gas-phase reaction WO2Br2 → WO2Br + Br
functional: a collision-limit estimate on r2SCAN-D4//PBE0-D3(BJ) with Lindemann falloff
remark: not checked against measurements
log10 of an upper bound on the rate constant in s⁻¹ (300 °C, in 100 Pa of N2): -19.6

gas-phase reaction NiI2 → NiI + I
functional: a collision-limit estimate on r2SCAN-D4//PBE0-D3(BJ) with Lindemann falloff
remark: not checked against measurements; spin-orbit coupling is treated only roughly
log10 of an upper bound on the rate constant in s⁻¹ (300 °C, in 100 Pa of N2): -14.9